Computed values

BeCdSn2P4 (space group I-4) was studied in r²SCAN+rVV10, where its net magnetization equals 0.00 Bohr magnetons per atom. CaRh6Ge3Sb (space group P-6m2) was studied in r²SCAN, where its net magnetization equals 0.00 Bohr magnetons per atom. Within r²SCAN, Ce3As2N2 (space group C2/m) is found to have a net magnetization of 0.00 Bohr magnetons per atom. LaNi2H6 (space group P6/mmm) was studied in r²SCAN, where its net magnetization equals 0.00 Bohr magnetons per atom. Fe7Co2 (space group P-3m1) was studied in r²SCAN, where its net magnetization equals 2.45 Bohr magnetons per atom. Ca4IrO6 (space group R-3c) was studied in r²SCAN (remark: the magnetic order is undecided), where its net magnetization equals 0.09 Bohr magnetons per atom. Rb2SnAs2Se6 (space group P-3) was studied in r²SCAN+rVV10, where its net magnetization equals 0.00 Bohr magnetons per atom. Within r²SCAN, ZrTiC (space group R3m) is found to have a net magnetization of 0.00 Bohr magnetons per atom.